| crystal | case | theory | remark | result |
|---|---|---|---|---|
| amorphous In-Ga oxide (In:Ga = 3:1) | In atom (neighbours O at 2.15, 2.18, 2.20, 2.21, 2.38 and 2.40 Å; nearest metal Ga at 3.11 Å; 4.97 Å from the defect) at an O vacancy with one H 2.6 Å away (charge 0; as H on metal; the missing O was bonded to 2 In and 1 Ga; the metals nearest to the vacant site are Ga at 1.9 Å, In at 2.3 Å, In at 2.3 Å, Ga at 3.0 Å and In at 3.4 Å) | HSE06 on r2SCAN geometries | not checked against measurements; a learned potential made the glass; this method's Ga and In couplings were 30 to 70% too small in two measured radicals; the isotropic part lacks core polarization; this form is never the stable one in HSE06 | isotropic hyperfine constant A_iso of ¹¹⁵In 37.4 MHz; ¹¹⁵In HFCC (smallest-magnitude principal component) 36.2 MHz; principal hyperfine parameter A_ii of ¹¹⁵In (second largest in magnitude) 36.7 MHz; ¹¹⁵In HFCC (largest-magnitude principal component) 39.1 MHz |
| a single Hf adatom on Fe(100) | - | r2SCAN+rVV10 | this method missed its lab check on barriers | lowest hopping diffusion barrier 0.426 eV; activation energy for adatom exchange with a surface atom 0.834 eV |
| out-diffusion of carbon at the (101̄1) face of ruthenium | carbon at 1.5 atoms/nm², resurfacing from the most favorable site at most 2.15 Å deep to the most favorable surface site | BEEF-vdW + harmonic transition-state theory on rescaled rev-vdW-DF2 geometries and vibrations | the same calculation in rev-vdW-DF2 missed its lab check | rate constant at 200 °C expressed as log₁₀(k/s⁻¹) 12.7; rate constant at 300 °C expressed as log₁₀(k/s⁻¹) 12.7; rate constant at 400 °C expressed as log₁₀(k/s⁻¹) 12.8 |
| polar Pca2₁ HfO₂ with cation-site Y and anion-site H fractions of 6.25% and 3.12% respectively | zero pressure, single Hf₃₀Y₂O₆₂H₂ SQS realization, uniform (no nucleation or domain walls) switching through the tetragonal phase | DFT (LDA) | the same calculation in r2SCAN+rVV10 missed its lab check; real films switch at far lower fields | E_c (intrinsic, max. path slope, forward) 15.1 MV/cm; backward intrinsic coercive field (maximum-slope estimate from the switching path) 14.3 MV/cm |
| H₂F₃⁻-mediated Si–N bond breaking in the Si(NHSiH₃)(NH₂)₂-NHSiH₃ cluster model of silicon nitride in water | extra explicit waters: 3, etchant: 1 M, mechanism: associative | LC-ωPBE-D3(BJ)/SMD//B3LYP-D4 | this method missed its lab check; in ωB97M-V/SMD it lies below a neighboring minimum, so is no barrier from that side | relative Gibbs energy of TS4 (hydrogen transfer, 25 °C, separated reactants taken as zero) -38.3 kJ mol⁻¹ |
| GaN (P63mc) at a doping level of 2.7×10²¹ cm⁻³ (6.25% substitution of Ga by Zr) | periodic charge-neutral doping, pristine r2SCAN lattice constants, SOC not included | DFT (r2SCAN) | not checked against measurements; the band is ill-defined, so it's taken as rigid; dopant states pin the Fermi level, so the carrier count is an estimate | electron Fermi energy referenced to the conduction band edge 1.557 eV |
| Si₀.₅Ge₀.₅(100) with Si–OH and Ge–H on every dimer, alternating sides along the dimer row | N atom (in N2, which has no bond to the surface; bonded to N; accepting an H bond from O; one of 2 alike) of reacted N2O (split into N2 (with no bond to the surface) and O (on Si)), areal coverage of 0.82 per square nanometer | HSE06 ΔSCF on r2SCAN+rVV10 geometries | one random arrangement of the alloy; other products may be lower; less sure, as electrons probably drifted into a level that the hole pulls down; a charge-transfer final state, so the main line may lie higher | N 1s BE (vs. E_vac of the adsorbate-free surface, one-point calibration to experiment) 406.14 eV |
| bare InP(110) surface | etch step *InCl + HCl(g) → *InCl-Cl + H (on 1 P), where Cl is shared with In (HCl splitting its H-Cl bond; once the site has reacted with 1 HCl), 1.47 nm² surface cell | r2SCAN+rVV10 | the product is barely a minimum | product-state length of the new In-Cl bond 2.58 angstrom |